DFT results

We ran PBEsol on r2SCAN+rVV10 geometries on a free-standing (110) film of 6 cation layers cut from tetragonal (P42/nmc) HfO2 (indexed on a 3.6 × 3.6 × 5.2 Å cell, with 2 × (O replaced by NH) on each face per 26 Å² cell) (remark: not checked against measurements; it may have no barrier to the lower form; sensitive to the arrangement of H; only metastable) and found that its absolute difference in E_vac between the top and bottom surfaces is 0.00 eV.
When a free-standing Hf0.5Zr0.5O2 slab (parent phase: polar orthorhombic Pca21, orientation: (110), cation layers: 8) (polar along c, Hf and Zr ordered in alternate layers, after adsorption of 5 H2O on each face of the 37 Å² cell) is calculated with PBEsol on r2SCAN+rVV10 geometries (remark: not checked against measurements; some molecules are loosely bound and turn easily; sensitive to the arrangement of H), the absolute difference in E_vac between the top and bottom surfaces is 0.00 eV.
When an unsupported (110) slab of rutile TiO2 (space group P42/mnm) containing 4 cation layers ((2×1) cell, 2 HF(ads)/38 Å² on each side) is calculated with r2SCAN on r2SCAN+rVV10 geometries (remark: not checked against measurements; sensitive to the arrangement of H), the absolute difference in E_vac between the top and bottom surfaces is 0.00 eV.
When a free-standing (112) slab of tetragonal (P42/nmc) ZrO2 with 8 cation layers (top and bottom surfaces each with 1 O swapped for as many NH per 37 Å², Miller indices of the 3.6 × 3.6 × 5.2 Å cell) is calculated with HSE06 on r2SCAN+rVV10 geometries (remark: not checked against measurements; it may have no barrier to the lower form; sensitive to the arrangement of H; only metastable), the absolute difference in E_vac between the top and bottom surfaces is 0.02 eV and the change in ionization potential relative to the bare film (from the bulk VBM, averaged over both surfaces) is 0.92 eV.